Formula	Case	Theory	Remark	Mean F-Si ICOHP (added F bonded to 1 Si) [eV]	Mean F-Si bond order ICOBI (added F bonded to 1 Si)
Si0.5Ge0.5(100)-(2×1), one H per dimer atom, with 6.5 H per nm² then replaced by F	1.23 nm² surface cell	r2SCAN+rVV10	a rebuilt layer, which a real surface needn't reach; from a provisional projection; one random arrangement of the alloy	-8.39	0.67